{"compound": "WNb2C3", "space_group": "P-3m1", "system": "-2% biaxial strain in the (0001) plane", "method": "PET-OMAD-S (machine-learned potential)", "strain energy [meV/atom]": 10.45, "mean in-plane stress (negative in compression) [GPa]": -8.043}
{"compound": "CsNaCd8Bi6", "space_group": "Pmmm, orthorhombic", "system": "(001)-plane biaxial strain: +1.5%", "method": "PET-OMat-S (machine-learned potential)", "strain energy [meV/atom]": 0.888, "mean in-plane stress (negative in compression) [GPa]": 0.282}
{"compound": "Pt2GaBi", "space_group": "Pmmn, orthorhombic", "system": "(001)-plane biaxial strain: -2%", "method": "PET-OMat-S (machine-learned potential)", "strain energy [meV/atom]": 6.883, "mean in-plane stress (negative in compression) [GPa]": -2.668}
{"compound": "ScZnInO4", "space_group": "R3m, rhombohedral", "system": "(0001)-plane biaxial strain: +1%", "method": "PBEsol", "strain energy [meV/atom]": 2.293, "mean in-plane stress (negative in compression) [GPa]": 3.058}
{"compound": "AuIn3", "space_group": "C2/m, monoclinic", "system": "(001)-plane biaxial strain: -1.5%", "method": "PET-MAD-S 1.6 (machine-learned potential)", "remark": "doubtful: it relaxed to a cell whose proportions differ from the given one's by over 8%", "strain energy [meV/atom]": 0.861, "mean in-plane stress (negative in compression) [GPa]": -0.406}
{"compound": "FeCoB2", "space_group": "Pmn21, orthorhombic", "system": "+3% uniaxial strain parallel to [010]", "method": "CHGNet 0.3.0 (machine-learned potential)", "strain energy [meV/atom]": 2.972, "stress along the uniaxial loading direction (positive for tension) [GPa]": 3.859}
{"compound": "NaBa3N", "space_group": "P63/mmc", "system": "+1.5% shear strain between [0001] and [1-100]", "method": "PET-MAD-S 1.6 (machine-learned potential)", "strain energy [meV/atom]": 0.084, "shear stress [GPa]": 0.048}
{"compound": "Cu3Se2", "space_group": "Cmm2, orthorhombic", "system": "(001)-plane biaxial strain: -1.2%", "method": "PET-MAD-S 1.6 (machine-learned potential)", "strain energy [meV/atom]": 1.281, "mean in-plane stress (negative in compression) [GPa]": -0.981}
{"compound": "ordered BaSe0.5S0.5", "space_group": "P4/mmm, tetragonal", "system": "(001)-plane biaxial strain: +3.6%", "method": "rev-vdW-DF2", "strain energy [meV/atom]": 24.93, "mean in-plane stress (negative in compression) [GPa]": 3.008}
{"compound": "double perovskite strontium copper tellurate", "system": "(001)-plane biaxial strain: +0.8%", "method": "MACE-MPA-0 (machine-learned potential)", "strain energy [meV/atom]": 0.589, "mean in-plane stress (negative in compression) [GPa]": 0.873}
{"compound": "FeCoPtNi", "space_group": "Pmmm, orthorhombic", "system": "(001) in-plane biaxial strain of +2%, no out-of-plane cell relaxation", "method": "EAM (force field)", "strain energy [meV/atom]": 10.63, "mean in-plane stress (negative in compression) [GPa]": 6.935}
{"compound": "BaSrZrTiO6", "space_group": "F-43m, cubic", "system": "(001)-plane biaxial strain: +2%", "method": "r2SCAN", "strain energy [meV/atom]": 11.18, "mean in-plane stress (negative in compression) [GPa]": 6.658}
{"compound": "In2Ga3AlN6", "space_group": "P3m1, trigonal", "system": "(11-20)-plane biaxial strain: +0.8%", "method": "GFN1-xTB (tight binding)", "strain energy [meV/atom]": 0.983, "mean in-plane stress (negative in compression) [GPa]": 1.359}
{"compound": "W6Mo", "space_group": "Fmmm, orthorhombic", "system": "(010)-plane biaxial strain: -1%", "method": "PET-OMat-S (machine-learned potential)", "strain energy [meV/atom]": 5.163, "mean in-plane stress (negative in compression) [GPa]": -5.235}
{"compound": "Ti2CO2", "space_group": "I-4m2, tetragonal", "system": "+3% uniaxial strain parallel to [100]", "method": "PBE", "strain energy [meV/atom]": 6.152, "stress along the uniaxial loading direction (positive for tension) [GPa]": 4.798}
{"compound": "ordered Si0.5Ge0.5", "space_group": "Cm, monoclinic", "system": "[010]–[001] shear strain: +1.5%", "method": "Tersoff (force field)", "strain energy [meV/atom]": 0.751, "shear stress [GPa]": 0.753}
{"compound": "Sr2RuSnO6", "space_group": "I4/m", "system": "+0.8% uniaxial strain along [001]", "method": "SevenNet-0 (machine-learned potential)", "strain energy [meV/atom]": 0.443, "stress along the uniaxial loading direction (positive for tension) [GPa]": 1.314}
{"compound": "FeCoNi2B2", "space_group": "Fmm2, orthorhombic", "system": "+1.2% uniaxial strain parallel to [010]", "method": "SevenNet-l3i5 (machine-learned potential)", "strain energy [meV/atom]": 1.185, "stress along the uniaxial loading direction (positive for tension) [GPa]": 3.524}
{"compound": "In3GaP3Sb", "space_group": "Pm, monoclinic", "system": "+0.5% uniaxial strain parallel to [010]", "method": "PBEsol", "strain energy [meV/atom]": 0.143, "stress along the uniaxial loading direction (positive for tension) [GPa]": 0.389}
{"compound": "defect pyrochlore silver tantalate", "system": "(110) in-plane biaxial strain of +2.4%, no out-of-plane cell relaxation", "method": "MACE-MPA-0 (machine-learned potential)", "strain energy [meV/atom]": 15.26, "mean in-plane stress (negative in compression) [GPa]": 6.603}
{"compound": "SnSi3S8", "space_group": "C2", "system": "+5.4% shear strain between [010] and [001]", "method": "PET-OMat-S (machine-learned potential)", "strain energy [meV/atom]": 5.237, "shear stress [GPa]": 1.247}
{"compound": "ordered CsCl0.6Br0.4", "space_group": "Cmmm, orthorhombic", "system": "-1% uniaxial strain parallel to [010]", "method": "MACE-MPA-0 (machine-learned potential)", "strain energy [meV/atom]": 0.174, "stress along the uniaxial loading direction (positive for tension) [GPa]": -0.142}
{"compound": "delta-titanium mononitride", "system": "-0.5% uniaxial strain parallel to [001]", "method": "MEAM (force field)", "strain energy [meV/atom]": 0.427, "stress along the uniaxial loading direction (positive for tension) [GPa]": -2.871}
{"compound": "CsAgF3 perovskite", "space_group": "I4/mcm, tetragonal", "system": "(001)-plane biaxial strain: +3%", "method": "MACE-MPA-0 (machine-learned potential)", "strain energy [meV/atom]": 2.708, "mean in-plane stress (negative in compression) [GPa]": 0.666}